Computed values

* nitrogen dangling bond with two Si neighbours and one Ga neighbour plus an added H atom, near the interface of Si3N4 grown on the polar faces of Al0.25Ga0.75N, within amorphous Si3N4, 1.1 Å from interface 1 (Al0.25Ga0.75N (0001), metal face, against Si3N4): HSE06 (remark: one site in one model; a lower structure may be missing; the defect moves or rebonds away from this site; not checked against measurements) E_bind(H) referenced to H interstitial 5.7 Å deep in a-Si3N4, EF = EC of Al0.25Ga0.75N, positive for binding -0.99 eV